Relaxed structures from a DFT study of Hf on Pt's site at the 1/2⟨110⟩ edge dislocation in Pt (Fm-3m)

They can include metastable forms and reference structures, such as a clean host or a free molecule. Learned potentials proposed many of the starting structures, and made any amorphous part.

The defect in the dipole's cell (HfPt743), relaxed in PBEsol with the first 506 atoms held:
744
Lattice="43.3988 0 0 0.072 27.0599 2.4003 0 0 9.6012" pbc="T T T"
Pt 17.412 1.173 0.75
Pt 43.316 1.232 0.742
Pt 14.518 1.335 0.722
Pt 2.809 1.381 0.715
Pt 5.726 1.518 0.681
Pt 11.602 1.488 0.688
Pt 8.665 1.58 0.66
Pt 37.28 7.6 0.739
Pt 20.682 7.667 0.737
Pt 40.041 7.738 0.734
Pt 17.937 7.819 0.743
Pt 42.781 7.883 0.747
Pt 40.439 1.08 0.767
Pt 2.082 8.025 0.79
Pt 15.229 7.973 0.779
Pt 12.57 8.113 0.848
Pt 4.732 8.146 0.865
Pt 9.952 8.165 0.94
Pt 7.347 8.165 0.953
Pt 4.16 3.632 1.438
Pt 13.181 3.594 1.448
Pt 7.147 3.736 1.368
Pt 10.206 3.72 1.379
Pt 16.093 3.446 1.497
Pt 41.762 3.354 1.523
Pt 1.244 3.5 1.489
Pt 27.621 9.682 1.561
Pt 30.361 9.668 1.561
Pt 33.1 9.714 1.558
Pt 24.885 9.754 1.558
Pt 35.837 9.81 1.553
Pt 22.155 9.873 1.556
Pt 38.565 9.943 1.554
Pt 19.439 10.027 1.564
Pt 41.279 10.098 1.567
Pt 16.738 10.197 1.588
Pt 0.58 10.257 1.594
Pt 3.273 10.402 1.622
Pt 14.047 10.358 1.616
Pt 5.969 10.489 1.647
Pt 11.354 10.469 1.641
Pt 38.444 16.843 1.582
Pt 19.589 16.937 1.589
Pt 41.15 17.002 1.604
Pt 0.471 17.15 1.611
Pt 16.879 17.1 1.604
Pt 14.154 17.236 1.605
Pt 3.203 17.269 1.608
Pt 5.941 17.346 1.603
Pt 11.42 17.329 1.602
Pt 8.681 17.368 1.6
Pt 8.66 10.507 1.666
Pt 8.688 5.866 1.974
Pt 5.533 5.843 2.118
Pt 2.531 5.758 2.249
Pt 11.842 5.82 2.151
Pt 40.203 5.492 2.32
Pt 17.694 5.571 2.301
Pt 43.044 5.632 2.295
Pt 14.817 5.712 2.26
Pt 4.418 26.31 2.348
Pt 29.001 11.949 2.362
Pt 26.279 11.996 2.363
Pt 31.724 11.967 2.362
Pt 34.446 12.041 2.363
Pt 23.561 12.097 2.366
Pt 20.851 12.245 2.371
Pt 37.163 12.164 2.366
Pt 39.872 12.318 2.374
Pt 18.147 12.415 2.383
Pt 42.578 12.48 2.388
Pt 1.885 12.632 2.4
Pt 15.444 12.582 2.395
Pt 4.597 12.744 2.408
Pt 12.735 12.714 2.404
Pt 7.311 12.796 2.412
Pt 10.022 12.786 2.411
Pt 39.657 19.212 2.425
Pt 18.365 19.305 2.425
Pt 15.608 19.448 2.42
Pt 42.407 19.356 2.429
Pt 1.774 19.486 2.419
Pt 4.543 19.587 2.405
Pt 7.31 19.64 2.396
Pt 10.076 19.632 2.397
Pt 12.842 19.562 2.407
Pt 42.058 26.018 2.387
Pt 15.921 26.121 2.374
Pt 1.537 26.17 2.368
Pt 13.036 26.275 2.353
Pt 1.36 1.307 3.129
Pt 15.967 1.255 3.136
Pt 13.063 1.415 3.107
Pt 4.264 1.453 3.1
Pt 10.136 1.548 3.07
Pt 7.193 1.566 3.065
Pt 35.895 7.538 3.145
Pt 22.062 7.597 3.141
Pt 19.306 7.742 3.137
Pt 38.662 7.667 3.135
Pt 41.415 7.81 3.138
Pt 41.877 1.156 3.155
Pt 16.577 7.897 3.157
Pt 0.738 7.955 3.165
Pt 13.893 8.047 3.209
Pt 3.413 8.092 3.224
Pt 30.364 14.237 3.151
Pt 24.94 14.33 3.158
Pt 27.652 14.252 3.152
Pt 33.078 14.284 3.155
Pt 35.79 14.391 3.163
Pt 22.232 14.465 3.167
Pt 38.496 14.54 3.175
Pt 19.528 14.634 3.18
Pt 41.202 14.703 3.189
Pt 16.824 14.803 3.191
Pt 0.512 14.858 3.198
Pt 14.113 14.948 3.196
Pt 3.228 14.984 3.2
Pt 11.395 15.045 3.199
Pt 5.949 15.063 3.201
Pt 8.673 15.086 3.201
Pt 40.861 21.53 3.245
Pt 17.132 21.625 3.233
Pt 0.288 21.669 3.225
Pt 3.105 21.793 3.205
Pt 14.31 21.76 3.21
Pt 5.91 21.883 3.187
Pt 8.705 21.911 3.182
Pt 11.502 21.864 3.191
Pt 6.042 8.174 3.312
Pt 11.258 8.158 3.294
Pt 8.649 8.152 3.365
Pt 5.642 3.694 3.805
Pt 8.679 3.743 3.753
Pt 11.704 3.664 3.817
Pt 40.328 3.28 3.936
Pt 17.537 3.367 3.915
Pt 43.2 3.428 3.908
Pt 14.642 3.522 3.876
Pt 2.696 3.568 3.866
Pt 26.252 9.711 3.96
Pt 28.991 9.667 3.962
Pt 31.731 9.684 3.96
Pt 23.519 9.808 3.956
Pt 34.469 9.757 3.956
Pt 20.795 9.947 3.958
Pt 37.202 9.873 3.952
Pt 39.924 10.019 3.959
Pt 18.087 10.111 3.975
Pt 42.631 10.178 3.98
Pt 1.927 10.334 4.009
Pt 15.392 10.281 4.002
Pt 12.701 10.422 4.028
Pt 4.62 10.455 4.034
Pt 37.096 16.764 3.967
Pt 20.938 16.852 3.976
Pt 39.795 16.923 3.995
Pt 18.236 17.021 3.999
Pt 42.508 17.078 4.01
Pt 1.836 17.214 4.011
Pt 15.518 17.173 4.006
Pt 4.572 17.314 4.006
Pt 12.788 17.289 4.004
Pt 7.311 17.365 4.002
Pt 10.051 17.356 4.001
Pt 42.165 23.816 4.018
Pt 15.818 23.917 4.005
Pt 1.624 23.961 3.997
Pt 4.471 24.086 3.977
Pt 12.964 24.055 3.982
Pt 7.304 24.162 3.959
Pt 10.127 24.151 3.961
Pt 7.317 10.505 4.061
Pt 10.005 10.495 4.056
Pt 7.119 5.864 4.41
Pt 10.266 5.852 4.442
Pt 4.008 5.808 4.603
Pt 13.348 5.773 4.622
Pt 38.789 5.422 4.731
Pt 19.116 5.496 4.715
Pt 16.263 5.643 4.684
Pt 41.62 5.563 4.709
Pt 1.079 5.698 4.677
Pt 11.596 26.341 4.74
Pt 5.856 26.368 4.736
Pt 8.725 26.417 4.723
Pt 24.919 12.04 4.765
Pt 27.64 11.965 4.763
Pt 30.363 11.95 4.762
Pt 33.086 11.997 4.763
Pt 35.806 12.097 4.764
Pt 22.205 12.166 4.768
Pt 38.518 12.239 4.769
Pt 19.498 12.329 4.777
Pt 41.225 12.399 4.781
Pt 16.796 12.501 4.79
Pt 0.532 12.559 4.795
Pt 3.24 12.694 4.805
Pt 14.09 12.654 4.8
Pt 5.954 12.777 4.811
Pt 8.666 12.799 4.812
Pt 11.379 12.758 4.808
Pt 38.292 19.139 4.814
Pt 19.736 19.228 4.82
Pt 41.029 19.284 4.829
Pt 0.39 19.424 4.825
Pt 16.989 19.379 4.824
Pt 3.159 19.541 4.813
Pt 14.225 19.51 4.814
Pt 5.927 19.62 4.8
Pt 8.693 19.644 4.795
Pt 11.458 19.604 4.801
Pt 40.621 25.941 4.799
Pt 17.364 26.039 4.785
Pt 0.098 26.094 4.778
Pt 2.978 26.243 4.759
Pt 14.478 26.2 4.764
Pt 43.316 1.232 5.543
Pt 14.518 1.335 5.522
Pt 2.809 1.381 5.516
Pt 5.725 1.518 5.482
Pt 11.602 1.488 5.488
Pt 8.665 1.58 5.461
Pt 37.28 7.6 5.54
Pt 20.682 7.667 5.538
Pt 40.041 7.738 5.535
Pt 17.937 7.819 5.544
Pt 42.781 7.883 5.548
Pt 40.439 1.08 5.568
Pt 17.412 1.173 5.55
Pt 2.082 8.025 5.591
Pt 15.229 7.973 5.579
Pt 12.57 8.113 5.649
Pt 29.008 14.236 5.551
Pt 26.296 14.283 5.555
Pt 31.72 14.253 5.552
Pt 34.434 14.33 5.559
Pt 23.585 14.391 5.563
Pt 20.88 14.547 5.573
Pt 37.144 14.462 5.569
Pt 39.849 14.621 5.582
Pt 18.177 14.72 5.586
Pt 42.556 14.782 5.594
Pt 1.869 14.926 5.6
Pt 15.47 14.881 5.594
Pt 4.588 15.03 5.601
Pt 12.755 15.003 5.598
Pt 7.311 15.082 5.602
Pt 10.034 15.073 5.6
Pt 18.548 21.551 5.645
Pt 42.275 21.6 5.635
Pt 1.698 21.734 5.615
Pt 15.719 21.695 5.622
Pt 4.509 21.844 5.595
Pt 12.904 21.818 5.6
Pt 7.308 21.906 5.583
Pt 10.102 21.896 5.585
Pt 4.732 8.146 5.665
Pt 9.952 8.165 5.741
Pt 39.442 21.459 5.657
Pt 7.347 8.165 5.753
Pt 4.16 3.632 6.238
Pt 13.181 3.594 6.249
Pt 7.147 3.735 6.168
Pt 10.206 3.72 6.18
Pt 16.093 3.446 6.298
Pt 41.762 3.354 6.324
Pt 1.244 3.5 6.29
Pt 27.621 9.682 6.362
Pt 30.361 9.668 6.362
Pt 33.1 9.714 6.358
Pt 24.885 9.754 6.358
Pt 35.837 9.81 6.354
Pt 22.155 9.873 6.356
Pt 38.565 9.943 6.354
Pt 19.439 10.027 6.365
Pt 41.279 10.098 6.368
Pt 16.738 10.197 6.388
Pt 0.58 10.257 6.395
Pt 3.273 10.402 6.422
Pt 14.048 10.358 6.416
Pt 5.969 10.489 6.448
Pt 11.354 10.469 6.441
Pt 38.444 16.843 6.382
Pt 19.589 16.937 6.389
Pt 41.15 17.002 6.404
Pt 0.471 17.15 6.412
Pt 16.879 17.1 6.404
Pt 14.154 17.236 6.406
Pt 3.203 17.269 6.409
Pt 5.941 17.346 6.404
Pt 11.42 17.329 6.403
Pt 8.681 17.368 6.401
Pt 40.733 23.742 6.43
Pt 17.25 23.84 6.417
Pt 0.196 23.89 6.408
Pt 3.049 24.027 6.387
Pt 14.389 23.989 6.393
Pt 5.89 24.133 6.367
Pt 11.543 24.111 6.371
Pt 8.715 24.169 6.358
Pt 8.66 10.507 6.466
Pt 8.688 5.866 6.775
Pt 5.533 5.843 6.918
Pt 2.531 5.758 7.05
Pt 11.842 5.82 6.951
Pt 40.203 5.492 7.121
Pt 17.694 5.571 7.102
Pt 43.044 5.632 7.095
Pt 14.817 5.712 7.061
Pt 4.418 26.31 7.148
Pt 7.292 26.408 7.126
Pt 10.159 26.393 7.129
Pt 29.001 11.949 7.162
Pt 26.279 11.996 7.164
Pt 31.724 11.967 7.162
Pt 34.446 12.041 7.163
Pt 23.561 12.097 7.166
Pt 20.851 12.245 7.172
Pt 37.163 12.164 7.166
Pt 39.872 12.318 7.175
Pt 18.147 12.415 7.183
Pt 42.578 12.48 7.188
Pt 1.885 12.632 7.2
Pt 15.444 12.582 7.196
Pt 4.597 12.744 7.208
Pt 12.735 12.714 7.205
Pt 7.311 12.796 7.213
Pt 10.022 12.786 7.211
Pt 39.657 19.212 7.225
Pt 18.365 19.305 7.225
Pt 15.608 19.448 7.22
Pt 42.407 19.356 7.229
Pt 1.774 19.486 7.22
Pt 4.543 19.587 7.206
Pt 7.31 19.64 7.197
Pt 10.076 19.632 7.197
Pt 12.842 19.562 7.208
Pt 42.058 26.018 7.188
Pt 15.921 26.121 7.175
Pt 1.537 26.17 7.169
Pt 13.036 26.275 7.153
Pt 1.36 1.307 7.93
Pt 15.967 1.255 7.937
Pt 13.063 1.415 7.907
Pt 4.264 1.453 7.901
Pt 10.136 1.548 7.87
Pt 7.193 1.566 7.866
Pt 35.895 7.538 7.946
Pt 22.062 7.597 7.942
Pt 19.306 7.742 7.938
Pt 38.662 7.667 7.936
Pt 41.415 7.81 7.938
Pt 41.877 1.156 7.956
Pt 16.577 7.897 7.957
Pt 0.738 7.955 7.966
Pt 13.893 8.047 8.01
Pt 3.413 8.092 8.025
Pt 30.364 14.237 7.951
Pt 24.94 14.33 7.959
Pt 27.653 14.252 7.952
Pt 33.078 14.284 7.956
Pt 35.79 14.391 7.964
Pt 22.232 14.465 7.968
Pt 38.496 14.54 7.975
Pt 19.528 14.634 7.98
Pt 41.202 14.703 7.989
Pt 16.824 14.803 7.991
Pt 0.512 14.858 7.998
Pt 14.113 14.948 7.997
Pt 3.228 14.984 8.001
Pt 11.395 15.045 7.999
Pt 5.949 15.063 8.002
Pt 8.673 15.086 8.002
Pt 40.861 21.53 8.046
Pt 17.132 21.625 8.033
Pt 0.288 21.669 8.025
Pt 3.105 21.793 8.005
Pt 14.31 21.76 8.011
Pt 5.91 21.883 7.988
Pt 8.705 21.911 7.982
Pt 11.502 21.864 7.991
Pt 6.042 8.174 8.112
Pt 11.258 8.158 8.095
Pt 8.649 8.152 8.166
Pt 5.642 3.694 8.605
Pt 8.679 3.743 8.554
Pt 11.704 3.664 8.617
Pt 40.328 3.28 8.737
Pt 17.537 3.367 8.716
Pt 43.2 3.428 8.709
Pt 14.642 3.523 8.676
Pt 2.696 3.568 8.667
Pt 26.252 9.711 8.76
Pt 28.991 9.667 8.763
Pt 31.731 9.684 8.761
Pt 23.519 9.808 8.757
Pt 34.469 9.757 8.756
Pt 20.795 9.947 8.759
Pt 37.202 9.873 8.753
Pt 39.924 10.019 8.759
Pt 18.087 10.111 8.775
Pt 42.631 10.178 8.78
Pt 1.927 10.334 8.809
Pt 15.392 10.281 8.803
Pt 12.701 10.422 8.828
Pt 4.62 10.455 8.834
Pt 37.096 16.764 8.768
Pt 20.938 16.852 8.777
Pt 39.795 16.923 8.795
Pt 18.236 17.021 8.799
Pt 42.508 17.078 8.81
Pt 1.836 17.214 8.811
Pt 15.518 17.173 8.807
Pt 4.572 17.314 8.806
Pt 12.788 17.289 8.805
Pt 7.311 17.365 8.802
Pt 10.051 17.356 8.802
Pt 42.165 23.816 8.819
Pt 15.818 23.917 8.805
Pt 1.624 23.961 8.798
Pt 4.471 24.086 8.777
Pt 12.964 24.055 8.782
Pt 7.304 24.162 8.76
Pt 10.127 24.151 8.762
Pt 7.317 10.505 8.862
Pt 10.005 10.495 8.857
Pt 7.119 5.864 9.211
Pt 10.266 5.852 9.242
Pt 4.008 5.808 9.403
Pt 13.348 5.773 9.423
Pt 38.789 5.422 9.531
Pt 19.116 5.496 9.516
Pt 16.263 5.643 9.485
Pt 41.62 5.563 9.51
Pt 1.079 5.698 9.477
Pt 11.596 26.341 9.541
Pt 5.856 26.368 9.536
Pt 8.725 26.417 9.523
Pt 24.919 12.04 9.565
Pt 27.64 11.965 9.563
Pt 30.363 11.95 9.562
Pt 33.086 11.997 9.563
Pt 35.806 12.097 9.564
Pt 22.205 12.166 9.569
Pt 38.518 12.239 9.57
Pt 19.498 12.329 9.577
Pt 41.225 12.399 9.581
Pt 16.796 12.501 9.59
Pt 0.532 12.559 9.595
Pt 3.24 12.694 9.605
Pt 14.09 12.654 9.601
Pt 5.954 12.777 9.611
Pt 8.666 12.799 9.613
Pt 11.379 12.758 9.609
Pt 38.292 19.139 9.614
Pt 19.736 19.228 9.62
Pt 41.029 19.284 9.63
Pt 0.39 19.424 9.626
Pt 16.989 19.379 9.625
Pt 3.159 19.541 9.613
Pt 14.225 19.51 9.614
Pt 5.927 19.62 9.6
Pt 8.693 19.644 9.596
Pt 11.458 19.604 9.602
Pt 40.621 25.941 9.599
Pt 17.364 26.039 9.586
Pt 0.098 26.094 9.578
Pt 2.978 26.243 9.559
Pt 14.478 26.2 9.565
Pt 29.008 14.236 10.351
Pt 26.296 14.283 10.355
Pt 31.721 14.253 10.353
Pt 34.434 14.33 10.359
Pt 23.585 14.391 10.363
Pt 20.88 14.547 10.374
Pt 37.144 14.462 10.369
Pt 39.849 14.621 10.383
Pt 18.177 14.72 10.386
Pt 42.556 14.782 10.395
Pt 1.869 14.926 10.4
Pt 15.47 14.881 10.395
Pt 4.588 15.03 10.401
Pt 12.755 15.003 10.398
Pt 7.311 15.082 10.402
Pt 10.034 15.073 10.401
Pt 18.548 21.551 10.445
Pt 42.275 21.6 10.436
Pt 1.698 21.734 10.415
Pt 15.719 21.695 10.422
Pt 4.509 21.844 10.396
Pt 12.904 21.818 10.4
Pt 7.308 21.906 10.383
Pt 10.102 21.896 10.385
Pt 39.443 21.459 10.458
Pt 40.733 23.742 11.23
Pt 17.25 23.84 11.217
Pt 0.196 23.89 11.208
Pt 3.049 24.027 11.188
Pt 14.389 23.989 11.194
Pt 5.89 24.133 11.167
Pt 11.543 24.111 11.171
Pt 8.715 24.169 11.158
Pt 7.292 26.408 11.927
Pt 10.159 26.393 11.93
Pt 23.443 7.536 0.746
Pt 28.939 0.623 0.845
Pt 26.075 0.7 0.808
Pt 31.799 0.657 0.816
Pt 23.192 0.844 0.783
Pt 34.675 0.779 0.792
Pt 37.561 0.93 0.785
Pt 20.301 1.01 0.772
Pt 26.211 7.441 0.756
Pt 28.977 7.395 0.76
Pt 31.742 7.414 0.76
Pt 34.512 7.488 0.751
Pt 38.895 3.206 1.547
Pt 18.978 3.287 1.53
Pt 27.671 16.544 1.517
Pt 30.358 16.529 1.508
Pt 24.974 16.62 1.541
Pt 33.056 16.57 1.533
Pt 27.535 2.892 1.587
Pt 30.366 2.873 1.592
Pt 33.195 2.944 1.583
Pt 24.699 2.991 1.573
Pt 21.849 3.129 1.551
Pt 36.036 3.063 1.564
Pt 35.75 16.688 1.554
Pt 22.283 16.767 1.563
Pt 29.03 18.902 2.214
Pt 20.533 5.421 2.327
Pt 37.378 5.354 2.34
Pt 26.423 18.876 2.293
Pt 31.636 18.851 2.264
Pt 34.264 18.932 2.343
Pt 28.963 5.138 2.361
Pt 31.758 5.15 2.369
Pt 26.165 5.179 2.362
Pt 34.564 5.234 2.36
Pt 23.354 5.285 2.35
Pt 23.784 18.999 2.365
Pt 36.938 19.066 2.396
Pt 21.095 19.151 2.408
Pt 24.606 25.63 2.428
Pt 33.385 25.568 2.438
Pt 36.302 25.72 2.428
Pt 21.694 25.796 2.415
Pt 39.186 25.868 2.412
Pt 18.805 25.959 2.398
Pt 27.543 25.485 2.479
Pt 30.443 25.453 2.486
Pt 27.501 0.635 3.226
Pt 30.376 0.611 3.232
Pt 33.25 0.719 3.213
Pt 24.622 0.772 3.203
Pt 21.744 0.929 3.183
Pt 36.12 0.856 3.193
Pt 39 1.005 3.176
Pt 18.857 1.092 3.161
Pt 27.593 7.409 3.16
Pt 30.36 7.396 3.162
Pt 33.126 7.442 3.157
Pt 24.828 7.48 3.152
Pt 22.834 21.336 3.291
Pt 35.141 21.269 3.308
Pt 38.024 21.392 3.267
Pt 19.965 21.478 3.256
Pt 25.806 21.219 3.4
Pt 32.115 21.182 3.463
Pt 28.975 21.146 3.693
Pt 20.415 3.208 3.942
Pt 29.015 16.526 3.901
Pt 31.709 16.536 3.921
Pt 26.319 16.568 3.93
Pt 34.405 16.621 3.943
Pt 26.126 2.929 3.981
Pt 28.951 2.881 3.973
Pt 31.771 2.894 3.988
Pt 34.611 3 3.976
Pt 23.279 3.057 3.965
Pt 37.465 3.134 3.956
Pt 23.627 16.687 3.951
Pt 39.298 23.669 4.044
Pt 18.686 23.763 4.03
Pt 33.51 23.393 4.113
Pt 24.469 23.452 4.098
Pt 36.42 23.527 4.07
Pt 21.566 23.605 4.056
Pt 27.442 23.317 4.175
Pt 30.517 23.298 4.199
Pt 27.726 18.855 4.645
Pt 30.334 18.858 4.625
Pt 35.967 5.291 4.75
Pt 21.947 5.35 4.738
Pt 25.108 18.929 4.731
Pt 32.945 18.876 4.706
Pt 27.567 5.142 4.767
Pt 30.358 5.126 4.77
Pt 24.765 5.225 4.756
Pt 33.155 5.183 4.765
Pt 35.595 18.997 4.771
Pt 22.444 19.073 4.788
Pt 34.855 25.646 4.842
Pt 23.14 25.715 4.831
Pt 37.74 25.794 4.821
Pt 20.254 25.878 4.808
Pt 28.994 25.445 4.898
Pt 31.979 25.509 4.878
Pt 26.017 25.555 4.866
Pt 23.445 7.534 5.546
Pt 28.941 0.605 5.628
Pt 26.075 0.697 5.611
Pt 31.799 0.653 5.619
Pt 34.684 0.787 5.608
Pt 23.184 0.851 5.597
Pt 37.567 0.933 5.587
Pt 20.295 1.012 5.574
Pt 26.212 7.436 5.556
Pt 28.977 7.391 5.562
Pt 31.742 7.409 5.56
Pt 34.51 7.485 5.551
Pt 33.711 21.216 5.728
Pt 24.264 21.268 5.707
Pt 36.601 21.328 5.682
Pt 21.385 21.406 5.669
Pt 27.326 21.176 5.919
Pt 30.581 21.156 5.99
Pt 38.897 3.208 6.347
Pt 18.976 3.288 6.33
Pt 27.669 16.535 6.314
Pt 30.36 16.519 6.306
Pt 24.971 16.617 6.341
Pt 33.059 16.566 6.334
Pt 27.543 2.883 6.389
Pt 30.359 2.865 6.393
Pt 33.187 2.941 6.383
Pt 24.707 2.988 6.373
Pt 21.846 3.132 6.354
Pt 36.039 3.066 6.366
Pt 35.75 16.69 6.355
Pt 22.283 16.768 6.364
Pt 20.124 23.686 6.444
Pt 25.933 23.378 6.54
Pt 23.011 23.531 6.484
Pt 34.974 23.465 6.501
Pt 37.861 23.6 6.458
Pt 28.972 23.256 6.592
Pt 32.043 23.329 6.56
Pt 29.031 18.863 7.01
Pt 23.358 5.285 7.148
Pt 20.533 5.422 7.127
Pt 37.377 5.355 7.14
Pt 31.634 18.832 7.065
Pt 26.422 18.863 7.091
Pt 34.265 18.934 7.144
Pt 28.963 5.122 7.171
Pt 31.756 5.149 7.169
Pt 26.166 5.178 7.163
Pt 34.56 5.234 7.158
Pt 23.779 18.997 7.164
Pt 21.093 19.15 7.208
Pt 36.939 19.065 7.197
Pt 36.304 25.724 7.239
Pt 21.692 25.8 7.226
Pt 39.185 25.868 7.209
Pt 18.805 25.959 7.195
Pt 30.46 25.437 7.293
Pt 27.534 25.472 7.284
Pt 24.596 25.635 7.269
Pt 33.4 25.575 7.281
Pt 27.524 0.645 8.025
Pt 30.355 0.622 8.031
Pt 33.224 0.712 8.005
Pt 24.647 0.767 7.995
Pt 21.738 0.93 7.983
Pt 36.127 0.859 7.995
Pt 39.006 1.008 7.98
Pt 18.851 1.095 7.964
Pt 27.594 7.407 7.959
Pt 30.359 7.394 7.961
Pt 33.126 7.445 7.955
Pt 24.828 7.483 7.95
Pt 25.687 21.184 8.146
Pt 22.813 21.336 8.095
Pt 35.165 21.27 8.114
Pt 38.02 21.393 8.072
Pt 19.967 21.479 8.059
Pt 32.275 21.145 8.182
Pt 28.953 21.139 8.374
Pt 20.413 3.208 8.742
Pt 29.016 16.522 8.705
Pt 31.707 16.535 8.723
Pt 26.321 16.566 8.731
Pt 34.405 16.621 8.744
Pt 28.951 2.871 8.799
Pt 31.79 2.919 8.798
Pt 26.108 2.953 8.79
Pt 34.613 2.999 8.773
Pt 23.277 3.056 8.761
Pt 37.467 3.135 8.757
Pt 23.628 16.687 8.752
Pt 39.302 23.668 8.842
Pt 18.681 23.761 8.829
Pt 33.496 23.401 8.94
Pt 24.482 23.457 8.917
Pt 36.424 23.533 8.88
Pt 21.561 23.61 8.864
Pt 30.512 23.238 8.984
Pt 27.446 23.279 8.962
Pt 27.731 18.855 9.442
Pt 30.332 18.864 9.422
Pt 35.971 5.291 9.55
Pt 21.943 5.351 9.538
Pt 25.108 18.923 9.538
Pt 32.945 18.872 9.514
Pt 27.562 5.148 9.567
Pt 30.362 5.133 9.57
Pt 24.753 5.239 9.561
Pt 33.167 5.198 9.569
Pt 35.595 18.997 9.574
Pt 22.445 19.074 9.591
Pt 23.135 25.719 9.636
Pt 34.861 25.652 9.65
Pt 37.758 25.797 9.623
Pt 20.236 25.88 9.609
Hf 28.998 25.425 9.677
Pt 26.104 25.546 9.667
Pt 31.886 25.494 9.68
Pt 24.3 21.27 10.536
Pt 36.588 21.329 10.493
Pt 21.395 21.406 10.478
Pt 33.657 21.219 10.571
Pt 27.341 21.166 10.69
Pt 30.53 21.147 10.772
Pt 20.12 23.685 11.243
Pt 25.962 23.372 11.339
Pt 23.016 23.529 11.276
Pt 34.967 23.461 11.293
Pt 37.866 23.599 11.257
Pt 28.961 23.252 11.388
Pt 31.999 23.318 11.36
